{"compound": "breaking of the Si-N bond by OH⁻(aq) in SiN_x modeled as the cluster Si(OH)₂F-NHSiH₃", "system": "3 further explicit waters, etchant at 1 mol/L, associative path", "method": "r2SCAN-D4/SMD//B3LYP-D4", "remark": "this method missed its lab check", "G_rel of the 4th TS (Si–N bond-breaking step, 25 °C, separated reactants as reference) [kJ/mol]": -3.3, "relative Gibbs energy of the post-reaction complex (25 °C, separated reactants as zero) [kJ/mol]": -56.6}
{"compound": "Cl substituting for Si at the Σ5 (210)[001] symmetric tilt grain boundary in fluorite NiSi₂", "system": "substituting for Si 1.3 Å from the boundary plane, one solute atom per 1.30 nm²", "method": "r2SCAN meta-GGA", "remark": "not checked against measurements; the solute relaxes over 1 Å off that site", "energy of the segregated solute minus that of the solute on a substitutional site in bulk NiSi₂ [eV]": -2.01}
{"compound": "(111) surface of silicon with one F atop every top-layer Si atom", "system": "etch step (*Si)SiF3 + F2(g) → *SiF + SiF4(g) (F2 breaking the last Si-Si back bond; once the site has reacted with 2 F2), 1.15 nm² cell", "method": "HSE06-D3(BJ)//r2SCAN+rVV10", "remark": "not checked against measurements; an adsorbed atom starts beneath the surface", "adsorption energy before reaction (negative if bound) [eV]": -0.03, "reaction energy ΔE = E(separated products) − E(separated reactants), best site found [eV]": -8.13}
{"compound": "a free-standing (001) film of 6 cation layers cut from polar orthorhombic (Pca21) HfO2", "system": "polar axis c, 1×2 cell, with 2 × (OH⁻ added on the positive face and H⁺ added on the negative face), doped with 1 Al for Hf and 1 interstitial H per 52 Å² cell, dopants in the outermost cation layer at the polarization's positive face", "method": "PBEsol on r2SCAN+rVV10 geometries", "remark": "the same calculation in r2SCAN+rVV10 missed its lab check", "segregation energy relative to the film center (negative = favorable) [eV per Al]": -1.390}
{"compound": "Si vacancy with added 2 H near the interface of SiO2 on the polar faces of 4H-SiC", "system": "3.2 Å into the 4H-SiC from interface 1, the Si face, (0001), of 4H-SiC against SiO2", "method": "HSE06 hybrid DFT", "remark": "one site in one model; a broken-symmetry spin state", "total spin magnetization in charge state 0 [Bohr magnetons]": 0.00, "Hirshfeld spin on the main spin-bearing atom, C, q = 0 [Bohr magnetons]": -0.56}
{"compound": "Ru(CH3NC(CH3)NCH2) adsorbed on Ru/Si-terminated CsCl-type RuSi(110)", "method": "RPBE//rev-vdW-DF2", "remark": "the same calculation in rev-vdW-DF2 missed its lab check", "ΔEf [Ru(s), CH₄(g), NH₃(g), H₂(g) reference] [eV]": 6.97}
{"compound": "Cl/Ir(111) (single adatom)", "method": "transition-state theory on r2SCAN+rVV10", "remark": "this method missed its lab check on barriers", "single-path hopping rate in the most favorable direction at 25 °C [s⁻¹]": 1e+10, "single-path hopping rate in the most favorable direction at 100 °C [s⁻¹]": 3.3e+10, "single-path hopping rate in the most favorable direction at 250 °C [s⁻¹]": 1.3e+11}
{"compound": "amorphous HfO₂ with 6.7 OH/nm²", "system": "reaction O-H* + HfCl4 → O-HfCl3* + HCl at a full inhibitor layer of benzenethiol (bound by PhSH + OH* → C6H5S* + H2O; 4.2 per nm²), 1.19 nm² cell, gas at 10 Pa", "method": "transition-state theory on optB88-vdW//r2SCAN+rVV10", "remark": "not checked against measurements; from a constrained structure, not a true saddle; one patch of a glass that a learned potential made; other bonds change too; with estimated vibrations", "log10 of the net turnover frequency in s⁻¹ at 150 °C, neglecting competing reactions": -16.3, "log10 of the net turnover frequency in s⁻¹ at 250 °C, neglecting competing reactions": -13.4, "log10 of the net turnover frequency in s⁻¹ at 350 °C, neglecting competing reactions": -11.4}
{"compound": "H₂ on I/Ru(0001) at an I precoverage of 5.9 atoms/nm²", "system": "1.02 nm² cell", "method": "optB88-vdW//rev-vdW-DF2", "remark": "the same calculation in rev-vdW-DF2 missed its lab check on clean surfaces; it may split as it lands", "shift in adsorption energy vs. the clean surface (positive if weaker) [eV]": 0.02}
{"compound": "H interstitial in amorphous InGaZnO₄ (cooling rate 270 K/ps)", "system": "168-atom sample no. 5, Fermi level at the conduction band minimum, against ½H2", "method": "r2SCAN meta-GGA", "remark": "a learned potential made the glass; the activation energy is too high, to judge by measurements", "formation plus migration energy for long-range diffusion, from the lowest-energy site, charge state +1 [eV]": -0.13}
{"compound": "amorphous In-Ga-Zn-O (In:Ga:Zn = 2:1:1)", "system": "Ga atom (neighbours O at 1.79, 1.83, 1.85 and 1.89 Å; nearest metal Zn at 3.06 Å), defect-free, quenched sample 5", "method": "LAK ΔSCF on r2SCAN geometries", "remark": "not checked against measurements; a learned potential made the glass", "Ga 2p chemical shift in binding energy, referenced to the average of all Ga sites in the defect-free film [eV]": -0.28}
{"compound": "gas-phase reaction AlBr3(AsH3) → AlBr3 + AsH3", "method": "a collision-limit estimate on ωB97M-V//PBE0-D3(BJ)", "remark": "not checked against measurements", "log10 k∞ (s⁻¹), upper bound, 200 °C": 11.0, "log10 k∞ (s⁻¹), upper bound, 300 °C": 12.1, "log10 k∞ (s⁻¹), upper bound, 400 °C": 12.9}
{"compound": "(101)-oriented α-cristobalite SiO₂ with a single-silanol surface concentration of 4.9 × 10¹⁴ cm⁻²", "system": "C atom (in a molecule with no bond to the surface; bonded to 3 H and O) of intact adsorbed Hf(MeCp)2Me(OMe), coverage 0.61 per nm²", "method": "HSE06 ΔSCF on r2SCAN+rVV10 geometries", "remark": "not checked against measurements", "core-level C 1s binding-energy shift (relative to C bonded to 3 H and O in gaseous Hf(MeCp)2Me(OMe)) [eV]": -0.16}
{"compound": "*Al(CH₃)Cl₂ → *AlCl₂ + *CH₃ on the Al-terminated (100) facet of RuAl", "method": "harmonic transition-state theory on r2SCAN+rVV10//rev-vdW-DF2", "remark": "the same calculation in rev-vdW-DF2 missed its lab check on barriers", "log10 kf(200 °C) in s⁻¹": -0.8, "log10 kf(300 °C) in s⁻¹": 1.6, "log10 kf(400 °C) in s⁻¹": 3.3, "base-10 logarithm of the per-site reverse rate constant in s⁻¹ at 300 °C and unit coverages": 8.2, "log10 of the fraction of gas-phase collisions with the surface that lead to reaction at 300 °C": 0.0}
{"compound": "amorphous In-Zn oxide (In:Zn = 1:2)", "system": "H atom (of a hydroxyl; nearest O at 0.992 and 1.70 Å; its O has In at 2.11 Å (which has 4 O), In at 2.18 Å (6 O)) at an O vacancy holding two H (charge +2; as one H on metal and a hydroxyl; the missing O was bonded to 2 In and 2 Zn; nearest metals Zn at 1.9 Å, In at 2.0 Å, In at 2.3 Å, Zn at 3.0 Å and Zn at 3.5 Å)", "method": "LAK on r2SCAN geometries", "remark": "such values missed their lab check, which had only other elements; a learned potential made the glass", "nuclear quadrupole coupling constant C_Q of ²H [MHz]": 0.210, "asymmetry parameter of the nuclear quadrupole interaction": 0.07}
{"compound": "P-for-S substitution in a suspended 2H Janus WSSe monolayer", "method": "HSE06 hybrid DFT", "remark": "the carrier is lower when delocalised; such values missed their lab check", "(+/0) level relative to the valence band maximum [eV]": -0.34, "(+/0) level's depth below the conduction band minimum [eV]": 2.58, "vacuum-aligned ε(+1/0) [eV]": -6.16}
{"compound": "anatase-phase TiO₂ with 2 Al substituted for Ti and 1 O atom removed in a cell of 16 formula units", "system": "lowest arrangement found, stress-free, space group P2/m, the ideal anatase cell's axes a ≤ b, single domain at 0 K and fixed strain", "method": "DFT (PBEsol)", "remark": "the same calculation in r2SCAN+rVV10 missed its lab check", "effective k value along b over ±1 MV/cm": 56.1, "induced polarization ΔP along b at E = 1 MV/cm [μC/cm²]": 4.88, "dielectric energy density at an applied field of 1 MV/cm in the b direction [J/cm³]": 2.42}
{"compound": "non-crystalline Si₃N₄ with 4.3 surface NH₂ and 4.3 surface NH per square nanometer", "system": "reaction N-H* + HfCl4 → N-HfCl3* + HCl at a full inhibitor layer of benzenethiol (bound by PhSH + NH2* → C6H5S* + NH3; 3.4 per nm²), less one molecule per cell,, 1.16 nm² cell, gas at 10 Pa", "method": "transition-state theory on ωB97M-V//r2SCAN+rVV10", "remark": "not checked against measurements; its edge-sharing tetrahedra may be unusually reactive; one patch of a glass that a learned potential made; the slab has a lower form; with estimated vibrations", "log10 of the net turnover frequency in s⁻¹ at 150 °C, neglecting competing reactions": -5.4, "log10 of the net turnover frequency in s⁻¹ at 250 °C, neglecting competing reactions": -2.3, "log10 of the net turnover frequency in s⁻¹ at 350 °C, neglecting competing reactions": -2.0}
{"compound": "amorphous In-Ga-Zn-O (In:Ga:Zn = 1:3:2)", "system": "In atom (neighbours O at 2.05, 2.06 and 2.21 Å; H at 1.73 Å; nearest metal Ga at 3.05 Å; 1.73 Å from the defect) at interstitial H (charge -1; as H on metal; nearest metals In at 1.7 Å, Zn at 1.9 Å, Ga at 2.3 Å, Ga at 2.9 Å and In at 3.3 Å)", "method": "HSE06 on r2SCAN geometries", "remark": "such values missed their lab check, which had only other elements; a learned potential made the glass; usually not the lowest form at this charge", "¹¹⁵In C_Q [MHz]": 400, "asymmetry parameter of the nuclear quadrupole interaction": 0.86}
{"compound": "Zn* on Cu(111)", "method": "detailed balance with unit sticking on RPBE//rev-vdW-DF2", "remark": "the same calculation in rev-vdW-DF2 missed its lab check on binding energies", "log10(k_des/s⁻¹) at 200 °C": 6.8, "log10(k_des/s⁻¹) at 300 °C": 8.0, "log10(k_des/s⁻¹) at 400 °C": 8.8}
{"compound": "orthorhombic IrF₆", "method": "optB88-vdW//rev-vdW-DF2", "remark": "not checked against measurements; open d shells are described poorly without a U", "heat of formation [eV atom⁻¹]": -1.6, "expt.": "formation enthalpy -580 kJ/mol (orthorhombic)"}
{"compound": "cubic AlIn₃As₄", "space_group": "P-43m", "system": "Cu atom occupying an Al lattice site (CuAl), an ordered alloy", "method": "G0W0 from r2SCAN + r2SCAN+rVV10 relaxation energies", "remark": "spin-orbit coupling matters here, and is left out; less sure for a partly filled d or f shell; not converged with the cell's size; not checked against measurements", "(-/2-) level relative to the valence band maximum [eV]": 0.72}
{"compound": "clean (111) surface of platinum", "system": "tricarbonyl(trimethylenemethane)ruthenium adsorbed on a full inhibitor layer of butanethiol (bound by BuSH → C4H9S* + ½ H2; 5.4 per nm²), 1.67 nm² cell", "method": "r2SCAN+rVV10", "remark": "not checked against measurements", "adsorption energy for molecular (undissociated) adsorption, negative if favorable [eV]": -0.43}
{"compound": "gas-phase dissociative electron attachment e⁻ + ZnEt(NEtMe) → ZnEt⁻ + NEtMe", "method": "ωB97M-V//ωB97X-D3(BJ)", "remark": "not checked against measurements", "0 K thermochemical limit for the reaction [eV]": 2.17}